gaseous [CuCl]2, name: copper monochloride dimer / ωB97M-V//ωB97X-D3(BJ) / contribution of copper 4s atomic orbitals to the molecular orbital holding the excess electron in the rearranged anion: 78 % / contribution of chlorine 3p atomic orbitals to the molecular orbital holding the excess electron in the rearranged anion: 9 % / contribution of copper 3d atomic orbitals to the molecular orbital holding the excess electron in the rearranged anion: 4 % / added-electron MO fraction not in occupied free-atom subshells, rearranged anion: 7 % / square root of the mean-square radius of the rearranged anion's excess-electron orbital: 2.1 Å